First-principles data

* non-crystalline SiO2 with 4.1 surface OH groups per square nanometer, reaction O-H* + Hf(NMe2)4 → O-Hf(NMe2)3* + HNMe2 (Hf(NMe2)4 = tetrakis(dimethylamido)hafnium) at a full inhibitor layer of CF3COOH (bound by CF3COOH + OH* → C2O2F3* + H2O; 3.4 per nm²), less one molecule per cell,, 1.45 nm² cell, gas at 10 Pa: transition-state theory on rev-vdW-DF2//r²SCAN+rVV10 (remark: not checked against measurements; from a constrained structure, not a true saddle; one patch of a glass that a learned potential made; the slab has a lower form; with estimated vibrations) log10 of the surface reaction rate constant relative to the adsorbed state, k in s⁻¹, T = 250 °C 4.9